{"formula": "ferroelectric orthorhombic hafnia", "case": "Ta_Hf-N_O associate, charge +1, spin 1/2, on the O site with 3 Hf at a mean 2.10 Å, about C1 symmetry, nucleus: Hf with 6 O at 2.03 to 2.24 Å and 1 N at 2.25 Å, 2.25 Å from the atom with the most spin", "xc": "DFT-HSE06", "remark": "hardly checked against measurements for such a metal; the electron may be partly the host's own; the isotropic part lacks core polarization", "isotropic component of the ¹⁷⁷Hf hyperfine tensor [MHz]": -14.8, "¹⁷⁷Hf dipolar HFC A_dip (A∥ = A_iso + 2A_dip) [MHz]": -0.58}